First-principles data

DFT (r2SCAN) gives MoMnB3 [Cmcm] a volume-normalised absorption cross-section of a small spherical particle in water over 400–700 nm of 14 μm²/μm³ and a volume-normalised absorption cross-section of a small spherical particle in water over 700–1350 nm of 3.9 μm²/μm³. DFT (r2SCAN) gives SrIrGe2Si [I4mm] a volume-normalised absorption cross-section of a small spherical particle in water over 400–700 nm of 19 μm²/μm³ and a volume-normalised absorption cross-section of a small spherical particle in water over 700–1350 nm of 4.2 μm²/μm³. DFT (r2SCAN) gives MgHfPt2 [Fm-3m] a volume-normalised absorption cross-section of a small spherical particle in water over 400–700 nm of 32 μm²/μm³ and a volume-normalised absorption cross-section of a small spherical particle in water over 700–1350 nm of 2.2 μm²/μm³. DFT (r2SCAN) gives Cu5Au2Zn [I4/mmm] a volume-normalised absorption cross-section of a small spherical particle in water over 400–700 nm of 30 μm²/μm³ and a volume-normalised absorption cross-section of a small spherical particle in water over 700–1350 nm of 1.2 μm²/μm³. DFT (r2SCAN) predicts that Sc2AuAs [Cmcm] has a volume-normalised absorption cross-section of a small spherical particle in water over 400–700 nm of 15 μm²/μm³ and a volume-normalised absorption cross-section of a small spherical particle in water over 700–1350 nm of 7.0 μm²/μm³. DFT (r2SCAN) predicts that Ta2MoPt [P4/mmm] has a volume-normalised absorption cross-section of a small spherical particle in water over 400–700 nm of 9.8 μm²/μm³ and a volume-normalised absorption cross-section of a small spherical particle in water over 700–1350 nm of 4.3 μm²/μm³. DFT (r2SCAN) gives CoNi2Pt [I-4m2] a volume-normalised absorption cross-section of a small spherical particle in water over 400–700 nm of 11 μm²/μm³ and a volume-normalised absorption cross-section of a small spherical particle in water over 700–1350 nm of 3.8 μm²/μm³. DFT (r2SCAN) predicts that Sr2CaPd9 [R-3m] has a volume-normalised absorption cross-section of a small spherical particle in water over 400–700 nm of 21 μm²/μm³ and a volume-normalised absorption cross-section of a small spherical particle in water over 700–1350 nm of 5.3 μm²/μm³. DFT (r2SCAN) gives Ca2Au2Hg3 [Cmmm] a volume-normalised absorption cross-section of a small spherical particle in water over 400–700 nm of 22 μm²/μm³ and a volume-normalised absorption cross-section of a small spherical particle in water over 700–1350 nm of 4.8 μm²/μm³. DFT (r2SCAN) predicts that CaIrCu [Imma] has a volume-normalised absorption cross-section of a small spherical particle in water over 400–700 nm of 18 μm²/μm³ and a volume-normalised absorption cross-section of a small spherical particle in water over 700–1350 nm of 4.5 μm²/μm³. DFT (r2SCAN) predicts that Rh4GeSi3 [Pm] has a volume-normalised absorption cross-section of a small spherical particle in water over 400–700 nm of 7.9 μm²/μm³ and a volume-normalised absorption cross-section of a small spherical particle in water over 700–1350 nm of 4.4 μm²/μm³. DFT (r2SCAN) gives MnCo2As [Fm-3m] a volume-normalised absorption cross-section of a small spherical particle in water over 400–700 nm of 6.4 μm²/μm³ and a volume-normalised absorption cross-section of a small spherical particle in water over 700–1350 nm of 8.3 μm²/μm³. DFT (r2SCAN) gives La4Cu5Sb8 [P4mm] a volume-normalised absorption cross-section of a small spherical particle in water over 400–700 nm of 13 μm²/μm³ and a volume-normalised absorption cross-section of a small spherical particle in water over 700–1350 nm of 5.9 μm²/μm³. DFT (r2SCAN) gives Y3CuGa3 [C2/m] a volume-normalised absorption cross-section of a small spherical particle in water over 400–700 nm of 21 μm²/μm³ and a volume-normalised absorption cross-section of a small spherical particle in water over 700–1350 nm of 6.3 μm²/μm³. r2SCAN+U gives Fe2Sc2O7 [Fd-3m] a volume-normalised absorption cross-section of a small spherical particle in water over 400–700 nm of 11 μm²/μm³ and a volume-normalised absorption cross-section of a small spherical particle in water over 700–1350 nm of 13 μm²/μm³. DFT (r2SCAN) predicts that La4AgAl [P21/m] has a volume-normalised absorption cross-section of a small spherical particle in water over 400–700 nm of 19 μm²/μm³ and a volume-normalised absorption cross-section of a small spherical particle in water over 700–1350 nm of 4.3 μm²/μm³. DFT (r2SCAN) predicts that ScMoAl2 [Immm] has a volume-normalised absorption cross-section of a small spherical particle in water over 400–700 nm of 11 μm²/μm³ and a volume-normalised absorption cross-section of a small spherical particle in water over 700–1350 nm of 3.0 μm²/μm³. DFT (r2SCAN) gives ZrAgAu [P-6m2] a volume-normalised absorption cross-section of a small spherical particle in water over 400–700 nm of 15 μm²/μm³ and a volume-normalised absorption cross-section of a small spherical particle in water over 700–1350 nm of 5.2 μm²/μm³. DFT (r2SCAN) gives PrAu2In [Fm-3m] a volume-normalised absorption cross-section of a small spherical particle in water over 400–700 nm of 26 μm²/μm³ and a volume-normalised absorption cross-section of a small spherical particle in water over 700–1350 nm of 3.1 μm²/μm³. DFT (r2SCAN) gives Ta2OsB2 [P4/mnc] a volume-normalised absorption cross-section of a small spherical particle in water over 400–700 nm of 11 μm²/μm³ and a volume-normalised absorption cross-section of a small spherical particle in water over 700–1350 nm of 4.8 μm²/μm³. DFT (r2SCAN) predicts that YZn4 [I4/mmm] has a volume-normalised absorption cross-section of a small spherical particle in water over 400–700 nm of 25 μm²/μm³ and a volume-normalised absorption cross-section of a small spherical particle in water over 700–1350 nm of 3.6 μm²/μm³. DFT (r2SCAN) gives RuRh3In4 [P4/mmm] a volume-normalised absorption cross-section of a small spherical particle in water over 400–700 nm of 18 μm²/μm³ and a volume-normalised absorption cross-section of a small spherical particle in water over 700–1350 nm of 6.5 μm²/μm³. DFT (r2SCAN) gives Er2Cu2In [P4/mbm] a volume-normalised absorption cross-section of a small spherical particle in water over 400–700 nm of 20 μm²/μm³ and a volume-normalised absorption cross-section of a small spherical particle in water over 700–1350 nm of 5.3 μm²/μm³. DFT (r2SCAN) gives Ti6FePd [C2/m] a volume-normalised absorption cross-section of a small spherical particle in water over 400–700 nm of 11 μm²/μm³ and a volume-normalised absorption cross-section of a small spherical particle in water over 700–1350 nm of 3.6 μm²/μm³.